Calculations on Ga substituting for Cu in MgCu2SiS4 (Pmn21) (25% Ga) with HSE06 yield a lattice constant a of 7.464 Å, a length of lattice vector b of 6.845 Å, a lattice parameter c of 6.262 Å, an avg. dopant–NN distance (4 neighbors) of 2.739 Å and an atomic volume change ΔΩ/Ω$_0$ of 5.069 %. Calculations on Sc at the Zr position (Sc$_{Zr}$) in Zr$_4$AuAs (P4/mcc) (1/16 substitution) with r2SCAN yield a lattice constant a of 6.656 Å, a lattice parameter c of 5.555 Å, an avg. dopant–NN distance (5 neighbors) of 2.874 Å and an atomic volume change ΔΩ/Ω$_0$ of 0.050 %.